Calculated properties

Crystal	Symmetry	System	Theory	Remark	Result
Y-doped rutile TiO2 with 2 Y replacing Ti and 1 O vacancy per 8 formula units	-	lowest arrangement found, (110) film clamped to the lattice of SnO2, space group Imm2	r2SCAN+rVV10	not checked against measurements; for one orientation of the dopants	O-projected weight of the valence band edge 0.99; fractional contribution of titanium to the conduction band edge 0.93; fractional contribution of oxygen to the conduction band edge 0.05
cubic molybdenum (Mo)	Im-3m	Ag substituting for Mo at the unstable stacking fault for 1/2[1-11] slip on (110)	r²SCAN	-	Bader charge of Ag at the site nearest the fault plane -0.62 e; d_min(Ag–X) at the site nearest the fault plane, X = any neighboring atom 2.774 Å; Q_Bader(Ag), far from the fault -0.61 e; distance between Ag and its closest neighboring atom, far from the fault 2.791 Å; V_rel (far from the fault) 1.2 Å3
H–Se pair (neutral atoms, isolated)	-	lowest electronic state found, head-on collision, by centre-of-mass energy	scalar-relativistic MP2	not checked against measurements	minimum approach distance at an energy of 1 eV 1.038 Å; minimum approach distance at an energy of 3 eV 0.979 Å; minimum approach distance at an energy of 10 eV 0.852 Å; minimum approach distance at an energy of 30 eV 0.681 Å; minimum approach distance at an energy of 100 eV 0.4619 Å; minimum approach distance at an energy of 300 eV 0.2948 Å
gaseous GaMe(iBu)	-	name: isobutyl(methyl)gallium	ωB97M-V//ωB97X-D3(BJ)	-	proportion of Ga 4p character in the extra electron's orbital in the optimised anion structure 36 %; proportion of Ga 4s character in the extra electron's orbital in the optimised anion structure 29 %; proportion of C 2p character in the extra electron's orbital in the optimised anion structure 17 %; proportion of H 1s character in the extra electron's orbital in the optimised anion structure 6 %; proportion of C 2s character in the extra electron's orbital in the optimised anion structure 4 %; share of the attached electron's orbital in the relaxed anion not accounted for by the isolated atoms' occupied shells 7 %
bulk GaN (P63mc) in which oxygen occupies 6.25% of the nitrogen positions (impurity density 2.7×10²¹ cm⁻³)	-	periodic array of neutral dopants, at the undoped r2SCAN lattice, no spin-orbit coupling	LAK on r2SCAN geometries	the same calculation in HSE06 missed its lab check	electron optical effective mass 0.600 m_e; unscreened plasma frequency 2.51 eV
amorphous Ga-Zn mixed oxide with a molar Ga-to-Zn ratio of 5:1	-	O atom (bonded to 3 Ga; 3.01 Å from the defect) at an O vacancy (charge 0; the missing O was bonded to 3 Ga; nearest metals Ga at 1.5 Å, Ga at 1.9 Å, Ga at 2.5 Å, Ga at 3.1 Å and Ga at 3.5 Å)	r²SCAN	not checked against measurements; a learned potential made the glass; with the core hole its sign may differ	initial-state O 1s core-level binding energy shift relative to the O average in the defect-free film 0.07 eV; O 1s BE shift (initial state only, same atom, defective minus pristine) 0.10 eV
the reaction CH3N(CH2)CH2C(CH2)O* → CH2C(CH2)O* + CH3NCH2* on Cu(111)	-	-	rev-vdW-DF2	-	C-N bond length in the transition state (breaking bond) 2.23 Å; absolute value of the transition-state imaginary frequency, frozen slab 293 1/cm; net adsorbate charge at the transition state from Bader analysis -0.90 e; zero-point energy contribution to the forward activation barrier -0.15 eV
dissociation of adsorbed CNH2 into CNH* and H* on Al-terminated Al3Ta(110)	-	-	harmonic transition-state theory on RPBE//rev-vdW-DF2	a lower minimum than the products' lies just after the saddle	log10 of the reverse rate coefficient in s⁻¹ per surface site at 300 °C, for unit coverages of the reacting species 5.5
the gas-phase dissociative ionization e⁻ + GeH3(NCO) → GeH3⁺ + NCO + 2 e⁻	-	-	ωB97M-V//ωB97X-D3(BJ)	not checked against measurements	thermodynamic threshold (T = 0 K) 12.03 eV
gas-phase dissociative ionization e⁻ + ZrCpMe → ZrCp + CH3⁺ + 2 e⁻	-	-	r2SCAN-D4//ωB97X-D3(BJ)	not checked against measurements; a ground state's spin is unsure	thermodynamic threshold (T = 0 K) 12.98 eV
rock salt AlN with Zn on 12.5% of the cation sites and Hf on 12.5% of the cation sites	-	stress-free, one quasi-random Al36Zn6Hf6N48 cell	r²SCAN	not checked against measurements	a 4.167 Å
fluorine at the coincidence-lattice interface of copper (111) with the tantalum-terminated (0001) face of WC-type TaN	-	one solute atom per 0.66 nm², matched at 4:3 surface cells, rotated by 30°, TaN strained by -0.6% and -0.6%	GGA-PBEsol	the same calculation in r2SCAN missed its lab check; an idealized interface, with no sites tried inside the TaN; the two sides sheared, so it depends on the coverage; the conductor would break within itself first	Rice-Wang change in work of separation per solute atom, solute on the TaN fracture surface (negative if embrittling) -3.66 eV
the gas-phase ion-pair formation e⁻ + TiMeCl3 → TiCl3⁻ + CH3⁺ + e⁻	-	-	ωB97M-V//ωB97X-D3(BJ)	not checked against measurements; unsure, as CCSD(T) disagrees	thermodynamic threshold (T = 0 K) 9.67 eV
amorphous In-Zn oxide (In:Zn = 1:3)	-	In atom (bonded to 6 O at 2.13 to 2.32 Å), defect-free, quenched sample 2	r2SCAN with semicore states	such values missed their lab check, which had only other elements; a learned potential made the glass	¹¹⁵In NQCC (C_Q) 137 MHz
pyridine adsorbed on α-cristobalite SiO2(101) with 4.9 single silanols per nm²	-	coverage 0.61 per nm², intact	RPA+rSE@PBEsol//r2SCAN+rVV10	the same calculation in CCSD(T)-corrected RPA+rSE missed its lab check	ΔE_ads (negative means binding) -0.82 eV
MoSi2	I4/mmm	free-standing 0.78 nm thick (001) film, 6 atomic layers, both faces Si-terminated and cut 1.29 Å above the next Mo layer, with 9.7 F atoms/nm² adsorbed in an ordered layer on the top face	PBEsol on rescaled r2SCAN geometries	this method missed its lab check on elements' work functions	mean work function φ (upper and lower surfaces) 5.38 eV
N-doped Si (Fd-3m, 3.9×10²⁰ cm⁻³, 0.781 at.% substitutional N)	-	periodic array of neutral dopants, at the undoped r2SCAN lattice, site symmetry 3m, no spin-orbit coupling	LAK on r2SCAN geometries	not checked against measurements; another form is close in energy, and other methods may prefer it; other states lie between the host-like edges	computed bandgap shift upon doping, measured between the host-like band edges -0.037 eV
free-standing HfO2 slab (parent phase: polar orthorhombic Pca21, orientation: (001), cation layers: 8)	-	polar axis c, with 1 × (F⁻ added on the positive face and O replaced by F on the negative face) per 26 Å² cell	one-shot HSE06 on r2SCAN+rVV10 orbitals and geometries	not checked against measurements; the k-mesh can miss a band edge	ionisation potential at the positive polar surface 7.40 eV; ionisation energy at the polarisation's negative face 8.16 eV; depth of the conduction band minimum below the vacuum level of the positive polar face 2.02 eV; EA (negative polar face) 2.78 eV; computed E_gap (counting any surface states) 5.38 eV
gaseous Nb(OH)	-	name: hydroxoniobium	ωB97M-V//ωB97X-D3(BJ)	not checked against measurements	vertical IP 6.72 eV; IP_ad 6.47 eV; vertical EA 0.70 eV; AEA 0.74 eV; negative-ion vertical detachment energy 0.76 eV
Si–O bond cleavage by aqueous H2F3⁻ in the low-k organosilicate cluster model Si(CH3)(OH)2-OSiH3	-	3 further explicit waters, etchant at 1 mol/L, associative path	ωB97M-V/SMD//B3LYP-D4	this method missed its lab check	reactant-complex free energy at 25 °C, referenced to the free reactants 9.3 kJ mol⁻¹; relative Gibbs energy of TS1 (Si-F bond forming and H transfer, 25 °C, separated reactants taken as zero) 51.7 kJ mol⁻¹; relative Gibbs energy of intermediate 1 (adduct, 25 °C, separated reactants = 0) 28.3 kJ mol⁻¹; G_rel of the 2nd TS (H transfer, 25 °C, reference: reactants at infinite separation) 44.7 kJ mol⁻¹; G(INT2, adduct) − G(separated reactants) at 25 °C 44.5 kJ mol⁻¹; G_rel of TS3 (breaking Si···O bond, 2 H transfers, zero at separated reactants, 25 °C) 49.7 kJ mol⁻¹
O⁻ formation from gaseous CrOBr by electron-induced ion-pair dissociation, leaving CrBr⁺	-	-	B2GP-PLYP-D3(BJ)//ωB97X-D3(BJ)	not checked against measurements; spin-contaminated	thermodynamic threshold (T = 0 K) 11.31 eV
trigonal Pd2Al3	P-3m1	substitutional C (C_Al) in the off-centre configuration, the 1a Al site	r²SCAN	not checked against measurements	relative formation energy of C (most stable site = 0) under extreme Pd-rich conditions, at which a native defect forms at no energy cost 2.03 eV; relative formation energy of C (most stable site = 0) under extreme Al-rich conditions, at which a native defect forms at no energy cost 3.69 eV; ΔE_f relative to the most stable C site (midpoint chemical potentials) 2.81 eV
short-circuited Cu(001)/PbTiO3(001)/Cu(001) capacitor with a tetragonal P4mm film	-	17 cation planes thick, ending in PbO, fcc Cu strained to fit the film, abrupt single-domain model, planes counted from the interface that the polarization points away from	r2SCAN+rVV10	not checked against measurements; the electrode is strained by up to 8.7%	local cation–anion polar displacement normal to the interface at cation plane 13 0.37 Å; local cation–anion polar displacement normal to the interface at cation plane 14 0.28 Å; local cation–anion polar displacement normal to the interface at cation plane 15 0.37 Å; local cation–anion polar displacement normal to the interface at cation plane 16 0.29 Å; local cation–anion polar displacement normal to the interface at cation plane 17 0.34 Å
Cu2O(100) with 5.6 bridging OH per 100 Å² (model for the native oxide on copper)	-	reaction HfCl4 → HfCl3* + Cl* at a full inhibitor layer of ethanol (bound by EtOH + OH* → C2H5O* + H2O; 5.6 per nm²), less one molecule per cell,, 1.43 nm² cell	r2SCAN+rVV10	not checked against measurements; a product has no bond to the surface, and might desorb	reaction energy to the adsorbed products, relative to the separated reactants -1.60 eV
bare Al(111)	-	surface Al atom (bonded to 9 Al, and to Cl of the adsorbate; 0.3 Å above the adsorbate-free surface's top heavy atom) beside intact adsorbed AlMe2Cl, coverage 0.91 per nm²	PBEsol ΔSCF on r2SCAN+rVV10 geometries	its lab check passed, but had no case like this	Al 2p3/2 BE (vs. E_F, one-point calibration to experiment) 73.13 eV; binding energy offset of the aluminum 2p3/2 photoemission peak from the substrate's own peak 0.48 eV
HCOOH adsorbed on a free monolayer of WSe2	-	coverage 0.66 per nm², intact	r2SCAN+rVV10	-	total Bader charge summed over the adsorbate atoms, net of nuclear charge -0.03 e; adsorption-induced vacuum level shift -0.04 eV
SnCl2 adsorbed on hydroxylated α-Al2O3(0001), with 15.3 bridging OH per nm²	-	coverage 0.73 per nm², intact	RPBE-D3//r2SCAN+rVV10	not checked against measurements	ΔE_ads (negative means binding) -1.67 eV
atomic P adlayer on Al/Ni-terminated NiAl(110)	-	0.94 nm² cell	rev-vdW-DF2	-	surface work function at 14.9 adsorbates/nm² 5.04 eV; average QTAIM (Bader) charge per adsorbate at 14.9 nm⁻² -0.29 e; surface work function at 17.0 adsorbates/nm² 5.08 eV; average QTAIM (Bader) charge per adsorbate at 17.0 nm⁻² -0.26 e
F on O's site in amorphous In-Ga oxide (In:Ga = 1:5)	-	-	HSE	a learned potential made the glass; not checked against measurements	std. dev. of ΔE_r among sites (O vacancy filling, reactant ½F2, charge state 0 to +1, Fermi level at the CB minimum) 0.40 eV; std. dev. of ΔE_r among sites (O vacancy filling, reactant ½F2, charge state +2 to +1, Fermi level at the CB minimum) 0.62 eV
Al- and Nb-codoped o-Hf0.5Zr0.5O2 (Pca2₁), Al at 12.5% and Nb at 12.5% of the cation sublattice	-	stress-free, one quasi-random Hf12Zr12Al4Nb4O64 cell, single domain, axis 1 the long one and 3 along the polarization as counted from fluorite	r²SCAN	not checked against measurements; functionals disagree widely	e33 -4.41 C/m2
cubic SiGe	F-43m	recoil event initiated on the silicon sublattice, bonded to 4 Ge, 144-atom cell at 0 K, kicked along [0.34 0.92 -1], 49° from pointing at a bonded neighbour, on a line that passes 1.0 Å from the Si atom 3.8 Å ahead, one trajectory after a recoil of 10.9 eV	r2SCAN molecular dynamics	-	instantaneous KE of the primary recoil (t = 3.92 fs) 10.28 eV; instantaneous KE of the primary recoil (t = 5.26 fs) 9.86 eV; instantaneous KE of the primary recoil (t = 8.03 fs) 8.82 eV; instantaneous KE of the primary recoil (t = 10.97 fs) 7.76 eV; instantaneous KE of the primary recoil (t = 17.36 fs) 6.63 eV; instantaneous KE of the primary recoil (t = 25.86 fs) 5.82 eV
bare Ru(0001)	-	reaction MoCl5 → MoCl4* + Cl* at a full inhibitor layer of trimethoxy(propyl)silane (bound by Si(nPr)(OMe)3 → SiC6H15O3* + ½ H2; 1.9 per nm²), less one molecule per cell,, 1.57 nm² cell, gas at 10 Pa	transition-state theory on r2SCAN+rVV10	not checked against measurements; other bonds change too; the product can fall back, so it assumes a further step that takes 1 s; with estimated vibrations	log10 of the net rate per site in s⁻¹ at 250 °C, for this reaction in the absence of competing ones 4.0; log10 of the net rate per site in s⁻¹ at 400 °C, for this reaction in the absence of competing ones 3.5; log10 of the net rate per site in s⁻¹ at 550 °C, for this reaction in the absence of competing ones 3.0